Compound	Symmetry	System	Method	Remark	Result	measured
AgAl2Cu	P-6m2	-	PBE	-	DOS within ~0.2 eV of E_F 0.253 states/eV per atom	-
ordered Cd0.5Zn0.5Se0.5Te0.5	P3m1	-	PET-MAD-S 1.6 (machine-learned potential)	-	lowest zone-center optical phonon frequency (negative if imaginary) 37.94 cm^-1	-
Ga3AlP2Sb2	P3m1	-	optB88-vdW	doubtful: it includes the strain energy of another functional's geometry	E_f -0.27 eV/atom	-
AgN4Sc2Ti	P-6m2	-	PET-MAD-S 1.6 (machine-learned potential)	-	E_f -1.23 eV/atom	-
L10 AlTi	-	-	AM05	-	DOS within ~0.2 eV of E_F 0.930 states/eV per atom; average band velocity magnitude at E_F 3.620 10⁵ m/s	-
Fe2PtCo	Pmmm	-	MACE-MPA-0 (machine-learned potential)	-	mean atomic volume 12.9 Å³ per atom	-
OSn	Cmc21	-	HSE06@PBE	-	calculated band gap 2.09 eV	OSn (P4/nmm): band gap = 0.7 eV (indirect, approximate)
SrHfO3	Pm-3m	on the lattice of SrTiO3	r2SCAN	-	Poisson's ratio (Voigt–Reuss–Hill average) 0.297; longitudinal acoustic velocity (polycrystalline average) 7.727 km s⁻¹; polycrystalline shear wave velocity 4.152 km s⁻¹; Debye temperature from elastic constants 602.9 K	unstrained SrHfO3 (orthorhombic perovskite, Pnma): longitudinal speed of sound = 6118 m/s (ceramic, 298 K, 91% dense, ultrasonic pulse-echo), transverse speed of sound = 3531 m/s (ceramic, 298 K, 91% dense, ultrasonic pulse-echo), Debye temperature = 490 K (ceramic, from elastic constants, 91% dense, ultrasonic pulse-echo)
ordered W0.5Mo0.5S2	P-6m2	at 1 gigapascals	PBE+D3(BJ)	-	static dielectric constant ε_0 12.5	-
ordered In0.75Ga0.25Te0.5Se0.5	-	nanosheet, uniaxial ΔL/L_0 = -2% along the in-plane direction orthogonal to a shortest lattice vector	SCAN	doubtful	ionization potential (IP) 5.85 eV	-
Cs2CuF6	Fm-3m	uniaxial strain ε = -3% along [111]	PBE	-	unit cell dimension a 9.096 angstrom; calculated density 3.917 g/cm³; average nearest-neighbor distance 2.165 angstrom; minimum first-shell distance around Cs 3.192 angstrom; longest Cs bond length in the first coordination shell 3.282 angstrom; avg. transverse strain ε_T 1.081 %	unstrained Cs2CuF6 (K2PtCl6 type, Fm-3m): a = 8.876 Å
Ge2SiZr	P-4m2	-	PBEsol	-	DOS within ~0.2 eV of E_F 0.663 states/eV per atom; average band velocity magnitude at E_F 2.836 10⁵ m/s	-